According to DFT-PBEsol, CsIBr2 in P63/mmc has an elastic constant C44 of -0.27 GPa.
According to PET-OMat-S (machine-learned potential), Cd2Hf3Ru in P4/mmm has an elastic constant C44 of 50.14 GPa, a Poisson's ratio (Hill average) of 0.340, a longitudinal speed of sound in a polycrystal of 3.620 km/s, a transverse speed of sound in a polycrystal of 1.781 km/s and an elastic Debye temperature of 219.3 K.
At the PET-OMat-S (machine-learned potential) level, CaGe2PdRh in I-4m2 shows an elastic constant C44 of 40.62 GPa, a Poisson's ratio (Hill average) of 0.338, a longitudinal speed of sound in a polycrystal of 4.330 km/s, a transverse speed of sound in a polycrystal of 2.141 km/s and an elastic Debye temperature of 269.6 K.
At the PET-OMAD-S (machine-learned potential) level, LiRhS2 in P-3m1 shows an elastic constant C44 of 21.84 GPa, a Poisson's ratio (Hill average) of 0.298, a longitudinal speed of sound in a polycrystal of 5.005 km/s, a transverse speed of sound in a polycrystal of 2.685 km/s and an elastic Debye temperature of 359.3 K.
At the DFT (r2SCAN) level, HgBiP in R3m (remark: doubtful: it relaxed to a cell whose proportions differ from the given one's by over 8%) shows an elastic constant C44 of 4.29 GPa, a Poisson's ratio (Hill average) of 0.320, a longitudinal speed of sound in a polycrystal of 1.892 km/s, a transverse speed of sound in a polycrystal of 0.974 km/s and an elastic Debye temperature of 104.1 K.
At the PET-OMat-S (machine-learned potential) level, AlCu3Ni2 in P3m1 shows an elastic constant C44 of 53.78 GPa, a Poisson's ratio (Hill average) of 0.327, a longitudinal speed of sound in a polycrystal of 5.329 km/s, a transverse speed of sound in a polycrystal of 2.702 km/s and an elastic Debye temperature of 394.8 K.
At the DFT-PBEsol level, AlCoSi in F-43m shows an elastic constant C44 of 61.74 GPa, a Drude plasma energy (mean over directions) of 6.733 eV, a resistivity times mean free path, ρλ (mean over directions) of 6.945 10⁻¹⁶ Ω m², a Poisson's ratio (Hill average) of 0.333, a longitudinal speed of sound in a polycrystal of 7.106 km/s and a transverse speed of sound in a polycrystal of 3.557 km/s.
At the MACE-MPA-0+D3(BJ) (machine-learned potential) level, BeS4Se2Zn5 in P3m1 shows an elastic constant C44 of 27.50 GPa, a Poisson's ratio (Hill average) of 0.319, a longitudinal speed of sound in a polycrystal of 5.261 km/s, a transverse speed of sound in a polycrystal of 2.713 km/s and an elastic Debye temperature of 335.4 K.